NbBr3 [Pmmn, orthorhombic] by r2SCAN+D4 → total magnetic moment per atom 0.00 Bohr magnetons per atom
TaRu3 [Fm-3m] by r²SCAN → volumetric mass density 13.25 g/cc, cohesive energy 6.67 eV atom⁻¹, electronic density of states at the Fermi level N(EF) 0.69 per eV per atom
BaMo3O3N2 [P-4m2], compare: mixture by RPBE → bandgap computed using the RPBE functional 0.00 eV
Li2TiN2 [Pmma, orthorhombic] by r²SCAN → heat of formation -1.25 eV atom⁻¹
Ta5Ge3N [P63/mcm, hexagonal] by r²SCAN → volumetric mass density 14.05 g/cc, cohesive energy 6.80 eV atom⁻¹, electronic density of states at the Fermi level N(EF) 0.32 per eV per atom
ordered Hg0.8Cd0.2O [Ama2, orthorhombic] by r2SCAN+rVV10 → shear elastic modulus 14 GPa, Young's modulus 40 GPa
K2TlAc3Se6 [P-3m1, trigonal] by r2SCAN+rVV10 → volumetric mass density 5.87 g/cc, energy relative to competing phases 12 meV/atom, cohesive energy 4.60 eV atom⁻¹
MnVF4 [Cmmm, orthorhombic] by r2SCAN+U → largest local moment 4.27 μ_B, magnetization 0.30 T, ferromagnetic stabilization energy relative to the lowest competing magnetic order -9 meV per magnetic atom
YFe2Ge2 [I4/mmm, tetragonal] by GGA-PBEsol → largest local moment 1.17 μ_B, magnetization 0.00 T, absolute spin polarisation at the Fermi level 0.0 %, ferromagnetic stabilization energy relative to the lowest competing magnetic order -16 meV per magnetic atom
La2AuTl [Amm2, orthorhombic] by r²SCAN → atomic volume 30.4 Å3/atom
CsRb2UF7 [P4/mbm, tetragonal] by r²SCAN → heat of formation -3.44 eV atom⁻¹
TiCl2F [P42/mmc] by r2SCAN+rVV10 (remark: the magnetic order is undecided) → total magnetic moment per atom 0.00 Bohr magnetons per atom
RbTl3Br4 [P3m1, trigonal] by r²SCAN → atomic volume 39.8 Å3/atom
SrLaTaO5 [C2/m, monoclinic] by r2SCAN+rVV10 → theoretical direct band gap 3.96 eV
NbVCl6 [P-31m, trigonal] by r2SCAN+rVV10 → theoretical direct band gap 0.38 eV
NaCuPdO4 [P2/m, monoclinic] by r²SCAN → atomic volume 13.0 Å3/atom
GdPt2Sn [P63/mmc, hexagonal] by r²SCAN → shear elastic modulus 51 GPa, Young's modulus 137 GPa
HfNi3Au2 [R3m, rhombohedral] by r²SCAN → atomic volume 14.2 Å3/atom
LuCu2Si2 [I4/mmm, tetragonal] by r²SCAN → K0 129 GPa
MgH2 [I41/amd, tetragonal] by HSE → theoretical direct band gap 5.79 eV, volumetric mass density 1.30 g/cc [measured: MgH2 (tetragonal, P42/mnm): density = 1.45 g/cm³ (298 K)]
Sc3Pt5 [P4/mmm, tetragonal] by GGA-PBE → volumetric mass density 13.67 g/cc, energy relative to competing phases 57 meV/atom, cohesive energy 6.09 eV atom⁻¹, electronic density of states at the Fermi level N(EF) 0.34 per eV per atom
PdGa2I8 [C2/m, monoclinic] by rev-vdW-DF2 → total magnetic moment per atom 0.00 Bohr magnetons per atom
Be4OF6 [Pmn21, orthorhombic] by r2SCAN+rVV10 → volumetric mass density 2.54 g/cc, cohesive energy 5.54 eV atom⁻¹
Gd2MgMnO6 [R-3, rhombohedral] by r2SCAN+U → heat of formation -3.14 eV atom⁻¹